{"compound": "Pd4Se7S", "space_group": "P3m1", "method": "HSE06+D3(BJ)", "remark": "doubtful: it includes the strain energy of another functional's geometry", "energy of mixing from PdSe2 and PdS2 in the P-3m1 structure [meV/atom]": 2.767}
{"compound": "Pd2Se3S", "space_group": "P-3m1", "method": "rev-vdW-DF2", "remark": "doubtful: it includes the strain energy of another functional's geometry", "energy of mixing from PdSe2 and PdS2 in the P-3m1 structure [meV/atom]": 2.600}
{"compound": "Pd4Se3S5", "space_group": "P3m1", "method": "r2SCAN meta-GGA", "remark": "doubtful: it includes the strain energy of another functional's geometry", "energy of mixing from PdSe2 and PdS2 in the P-3m1 structure [meV/atom]": 5.357}